First-principles data

Crystal & Symmetry & Case & Functional & Density of states within about 0.4 eV of the Fermi level [states/eV per atom] \\
\hline
Ta3Mo2 & R-3m & neutral Mo vacancy, 35-atom cell & PBEsol & 0.753 \\